Compound	Symmetry	Theory	Remark	V/N [Å3/atom]
Ca4Bi4O8IBr2Cl	P1	r2SCAN meta-GGA	-	20.2
Fe6ZrGe4	R-3m	r2SCAN+rVV10	not the ground state	13.6